| crystal | space group | case | functional | remark | result |
|---|---|---|---|---|---|
| B1 CdO | - | (001)-oriented surface, t_film = 7.0 Å | WC | - | DOS within ~0.2 eV of EF 0.063 states/eV per atom |
| Ag3Al4 | No. 160 | (11-20)-oriented surface, t_film = 7.3 Å | PBE | - | DOS within ~0.2 eV of EF 0.363 states/eV per atom |
| CoNi2Si6 | P-3m1 | (11-20) surface, 5.7 Å film | LDA | doubtful | DOS within ~0.2 eV of EF 0.501 states/eV per atom |
| C2VZr | No. 166 | - | r2SCAN | - | DOS within ~0.2 eV of EF 0.417 states/eV per atom; average Fermi velocity 4.293 10⁵ m/s |
| Co4Fe | No. 139 | (110)-oriented surface, t_film = 3.5 Å | PBEsol | - | DOS within ~0.2 eV of EF 1.290 states/eV per atom; near-EF spin polarization -73.21 %; highest spin magnetic moment among all atomic sites 2.847 Bohr magnetons |
| CuO | No. 131 | (101)-oriented surface, t_film = 10.2 Å | PBE | - | DOS within ~0.2 eV of EF 0.620 states/eV per atom |
| CoFe2Mn2 | No. 8 | (010)-oriented surface, t_film = 4.8 Å | r2SCAN | - | DOS within ~0.2 eV of EF 0.807 states/eV per atom; near-EF spin polarization -47.31 %; highest spin magnetic moment among all atomic sites 3.644 Bohr magnetons |
| SnCu | - | (10-10) film, about 11 Å thick, with Al for the outermost Sn | LDA | doubtful | DOS within ~0.2 eV of EF 0.396 states/eV per atom |
| MnSe | - | (001) film, about 8 Å thick, with Ni for the outermost Mn | PBE | - | DOS within ~0.2 eV of EF 0.714 states/eV per atom; near-EF spin polarization 5.23 %; highest spin magnetic moment among all atomic sites 4.098 Bohr magnetons |
| NbSc | No. 187 | (11-20)-oriented surface, t_film = 4.6 Å | PBEsol+SOC | - | DOS within ~0.2 eV of EF 1.634 states/eV per atom |
| gray antimony (Sb) | - | (0001)-oriented surface, t_film = 14.7 Å | LDA | doubtful | DOS within ~0.2 eV of EF 0.125 states/eV per atom |
| SiTi2Zn | No. 47 | - | PBE | - | DOS within ~0.2 eV of EF 0.811 states/eV per atom; average Fermi velocity 2.862 10⁵ m/s |
| Janus PtSSe | P3m1 | sheet, 5 layers | PBEsol | doubtful | DOS within ~0.2 eV of EF 0.168 states/eV per atom |
| CeRu2Si2 | No. 139 | (100)-oriented surface, t_film = 6.2 Å | PBEsol | - | DOS within ~0.2 eV of EF 1.509 states/eV per atom; near-EF spin polarization 27.75 %; highest spin magnetic moment among all atomic sites 0.223 Bohr magnetons |
| WC-type MoN | P-6m2 | - | PBEsol | - | DOS within ~0.2 eV of EF 0.529 states/eV per atom; average Fermi velocity 6.441 10⁵ m/s |
| Zr3Al | Pm-3m | (111) surface, 10.0 Å film | LDA | - | DOS within ~0.2 eV of EF 1.521 states/eV per atom |
| CuSe | No. 194 | (10-10)-oriented surface, t_film = 10.1 Å | PBE | - | DOS within ~0.2 eV of EF 0.768 states/eV per atom |
| PtTi | - | (100) slab, around 9 angstroms thick, outermost platinum swapped out for palladium | PBE | - | DOS within ~0.2 eV of EF 1.270 states/eV per atom |
| RuNiAl3 | I4mm | - | r2SCAN | - | DOS within ~0.2 eV of EF 0.303 states/eV per atom |
| rutile VO2 | P42/mnm | (001) surface, 8.2 Å film | LDA | - | DOS within ~0.2 eV of EF 0.509 states/eV per atom |
| orthorhombic PtSi | Pnma | (010) surface, 9.0 Å film | PBE | - | DOS within ~0.2 eV of EF 0.362 states/eV per atom |
| alpha-Al | - | - | LDA | - | DOS within ~0.2 eV of EF 0.390 states/eV per atom; average Fermi velocity 15.13 10⁵ m/s |
| Ge2Ni2Sr | No. 139 | (100)-oriented surface, t_film = 8.4 Å | PBE | - | DOS within ~0.2 eV of EF 0.584 states/eV per atom |
| AlCoNbRu | No. 99 | - | PW91 | - | DOS within ~0.2 eV of EF 0.718 states/eV per atom; average Fermi velocity 2.913 10⁵ m/s |